First-principles data

oxidation of the Si-Si bond in the silicon cluster model Si(SiH3)2F-SiH3 by aqueous H2O2/HCl, 3 more explicit waters, c(etchant) = 1 mol/L, etchant preassembled, oxidation in one step
functional: r²SCAN-D4/SMD//B3LYP-D4
remark: this method missed its lab check
Gibbs free energy barrier at 25 °C (largest rise from the reactants or any preceding minimum): 70.0 kJ mol⁻¹
log10(k_Eyring/s⁻¹) per bond at 25 °C with 1 mol/L pre-associated etchant: 0.5

diamond cubic Si (space group Fd-3m), interstitial F next to interstitial O, net spin 0 μB at charge +1 and 1 μB at charge 0
functional: HISS + one-dimensional multiphonon theory with HSE06 coupling
remark: one charge is never the lowest (negative U); such values missed their lab check badly, and real capture can be far faster
hole trapping cross-section at 300 K, direct multiphonon mechanism, trap charge 0 before capture: 3.9e-22 cm²

wurtzite AlN (space group P63mc), Ag on Al's site, charge 0, spin 1, about C1 symmetry, nucleus: Ag with 4 N at 2.12 to 2.17 Å, part of the defect, 2.17 Å from the atom with the most spin
functional: hybrid DFT (HSE06)
spin-up minus spin-down electron count in the atom's Voronoi cell: 0.464 electrons
atomic s spin population ρs (PAW sphere): -0.012 electrons
spin-up minus spin-down p occupation in the atom's PAW sphere: 0.025 electrons
d-orbital spin population in the atom's PAW sphere: 0.410 electrons
atomic f spin population ρf (PAW sphere): 0.001 electrons

bare α-Al2O3(0001) treated so that O is replaced by 2 Cl (2.9 per nm²), recoil ejection of AlCl from the surface, kick along the outward normal to the group fragment of 1 Al and 1 Cl as a whole with ligands that it shared with its neighbours, which has 3 Al-O and 1 Cl-Al bonds to the surface and whose Al lies 2.31 Å below the highest atom, 1.37 nm² cell at 0 K
functional: r²SCAN molecular dynamics
remark: not checked against measurements; a weaker kick already tears the group apart; the threshold for a recoil of one of its atoms alone could be quite different
threshold energy for recoil ejection: 21.9 eV
ratio of the recoil energy threshold to the removal energy with atoms held fixed: 1.83

amorphous In-Ga-Zn oxide (In:Ga:Zn = 3:1:2), Zn atom (bonded to 4 O; 2.20 Å from the defect) at an O vacancy (charge +2; the missing O was bonded to 1 In, 2 Ga and 1 Zn; nearest metals Zn at 2.2 Å, Ga at 2.3 Å, Ga at 2.4 Å, In at 2.5 Å and Zn at 3.4 Å)
functional: DFT (r2SCAN)
remark: such values missed their lab check; a learned potential made the glass
C_Q(⁶⁷Zn): 34.9 MHz
quadrupolar asymmetry parameter ηQ: 0.76

monoclinic HfO2 (space group P21/c), In on Hf's site next to S on O's site, charge -1, on the O site with 3 Hf at 2.04 to 2.14 Å, atom: In with 5 O at 2.08 to 2.35 Å and 1 S at 2.32 Å, part of the defect
functional: PBEsol ΔSCF on r²SCAN geometries
remark: such values missed their lab check, which had only other elements
In 3d core-level shift with respect to In_Hf in the -1 charge state: -0.05 eV

product complex of the gas-phase ligand exchange Cu(iPr-amd) + AlI3 → CuI + Al(iPr-amd)I2, singlet; iPr-amd: N,N'-diisopropylacetamidinate
functional: ωB97M-V//ωB97X-D3(BJ)
remark: not checked against measurements
ΔH(298 K) relative to separated reactants: -352.2 kJ mol⁻¹

GaP (F-43m) with 6.25% of the P atoms replaced by Se (1.5×10²¹ cm⁻³), neutral dopants in a periodic supercell, undoped r2SCAN lattice parameters, without SOC
functional: LAK on r²SCAN geometries
remark: the same calculation in HSE06 missed its lab check
calculated host band gap change from the same number of free electrons alone (jellium countercharge, no dopant atoms): -0.001 eV